Calculated properties

compound & case & functional & remark & log10 of an upper bound on the high-pressure rate constant in s⁻¹ at 200 °C & log10 of an upper bound on the high-pressure rate constant in s⁻¹ at 300 °C & log10 of an upper bound on the high-pressure rate constant in s⁻¹ at 400 °C \\
\hline
gas-phase reaction Al(acac)3 → Al(acac)2 + acac & acac: acetylacetonato & a collision-limit estimate on PBE0-D3(BJ) & not checked against measurements & -23.8 & -15.9 & -10.3 \\